Simulation summary

With LDA, we obtain for a silicon substitutional on nitrogen (next to 3 Al and 1 Sc) in rhombohedral AlN₂Sc [R3m, No. 160] (1 out of 14) an a-axis length of 3.302 Å, a lattice parameter c of 16.06 Å, an avg. dopant–NN distance (4 neighbors) of 2.423 Å and a volume change per atom of 5.005 %. Calculations on N substituting for O (next to 4 Be) in Be3ZnO4 [Amm2] (1 in 16) with GGA-PBE yield an a-axis length of 2.816 Å, a cell length b of 6.770 Å, a lattice parameter c of 7.326 Å, an avg. dopant–NN distance (4 neighbors) of 1.812 Å and a volume change per atom of 0.977 %. With GGA-PBEsol, we obtain for a two-dimensional (2D) nanosheet of BiSb₃Se₂Te₄ an a-axis length of 4.173 Å, a cell length b of 7.235 Å and a vertical height h between the lowest and highest atoms of 7.088 Å. Calculations on 1T-HfS2 [P-3m1] with PBE+D3(BJ) yield an a-axis length of 3.605 Å, a lattice parameter c of 5.747 Å, a theoretical density of 6.230 g/cm^3, a nearest-neighbor distance averaged over all atoms of 2.541 Å and an average layer spacing d_avg of 5.747 Å. In experiments on HfS2 (P-3m1), a = 3.64 Å (hexagonal) and the density is 6.03 g/cm³. With GGA-PBEsol, we obtain for Sc substituting for La in KLaHf2O6 [I-42m] (1 in 4) an a-axis length of 5.687 Å, a lattice parameter c of 8.198 Å, an avg. dopant–NN distance (4 neighbors) of 2.056 Å and a volume change per atom of -1.536 %. Calculations on an arsenic substitutional on silicon (next to 3 Ge and 1 Si) in trigonal GeSi₂ [P3m1, No. 156] (1 out of 16) with GGA-PBEsol yield an a-axis length of 3.906 Å, a lattice parameter c of 9.498 Å, an avg. dopant–NN distance (4 neighbors) of 2.470 Å and a volume change per atom of 0.400 %. Calculations on tetragonal AlRu₂Ta [P4/mmm, No. 123] with GGA-PBE yield an a-axis length of 3.116 Å, a lattice parameter c of 6.096 Å, a theoretical density of 11.50 g/cm^3, a nearest-neighbor distance averaged over all atoms of 2.671 Å and a shortest interatomic contact of 2.662 Å. With GGA-PBEsol, we obtain for tetragonal niobium monophosphide (NbP) [I4₁md, No. 109] an a-axis length of 3.319 Å, a lattice parameter c of 11.28 Å, a theoretical density of 6.621 g/cm^3, a nearest-neighbor distance averaged over all atoms of 2.517 Å and a shortest interatomic contact of 2.517 Å. In experiments on it, a = 3.325, c = 11.38 Å (NbP type, room-temperature phase) and the density is 6.5 g/cm³ (tetragonal, 298 K). Calculations on an antimony substitutional on silicon in orthorhombic O₄SiSn [Cmmm, No. 65] (1 out of 4) with GGA-PBEsol yield an a-axis length of 6.464 Å, a cell length b of 6.529 Å, a lattice parameter c of 3.030 Å, an avg. dopant–NN distance (6 neighbors) of 2.076 Å and a volume change per atom of 7.083 %. Calculations on orthorhombic Al₄IrNiPt₂ [Pmm2, No. 25] with GGA-PBEsol yield an a-axis length of 2.961 Å, a cell length b of 4.270 Å and a lattice parameter c of 8.548 Å. With rev-vdW-DF2, we obtain for orthorhombic Mo₂SeTe₃ [Pmn2₁, No. 31] an a-axis length of 3.486 Å, a cell length b of 6.033 Å, a lattice parameter c of 13.93 Å, a theoretical density of 7.411 g/cm^3, a nearest-neighbor distance averaged over all atoms of 2.641 Å and an average layer spacing d_avg of 6.964 Å. Calculations on a zinc substitutional on boron in calcite-type gallium orthoborate [R3̄c, No. 167] (1 out of 8) with GGA-PBE yield an a-axis length of 4.692 Å, a lattice parameter c of 14.45 Å, an avg. dopant–NN distance (3 neighbors) of 1.796 Å and a volume change per atom of 3.038 %. Calculations on Sb substituting for Si in NaGaSi2O6 [C2/c] (12.5% Sb) with GGA-PBE yield an a-axis length of 10.20 Å, a cell length b of 8.955 Å, a lattice parameter c of 5.457 Å, an avg. dopant–NN distance (4 neighbors) of 2.024 Å and a volume change per atom of 6.883 %. Calculations on Co substituting for Al in Sc2In2AlN5 [R3m] (1 in 4) with GGA-PBEsol yield an a-axis length of 3.157 Å, a lattice parameter c of 38.37 Å, an avg. dopant–NN distance (6 neighbors) of 2.116 Å and a volume change per atom of -0.722 %. Calculations on a sulfur substitutional on arsenic in rhombohedral As₂Cu₄Sr [R3̄m, No. 166] (dopant: S, 12.5%) with r²SCAN yield an a-axis length of 4.138 Å, a lattice parameter c of 23.70 Å, an avg. dopant–NN distance (4 neighbors) of 2.419 Å and a volume change per atom of -0.618 %. Calculations on LuSbO3 [R-3] with GGA-PBEsol yield an a-axis length of 5.910 Å, a lattice parameter c of 14.33 Å, a theoretical density of 7.925 g/cm^3, a nearest-neighbor distance averaged over all atoms of 2.090 Å and an average distance from Sb to its 3 nearest neighbors of 2.070 Å.